DFT results

- monoclinic LuY3Ba4O10 (Cm), -3% biaxial strain in the (010) plane: PET-OMat-S (machine-learned potential) strain energy 15.50 meV per atom, avg. in-plane stress (+ = tension) -4.634 GPa
- L12 SnPt3 (Pm-3m): vdW-DF3-opt2 DOS near E_F (about ±0.4 eV) 0.340 states/eV per atom
- RhIn2 (Fm-3m): SCAN volume 20.8 Å³/atom
- monoclinic Zr2Mg (C2/m): HSE06 DOS near E_F (about ±0.4 eV) 0.486 states/eV per atom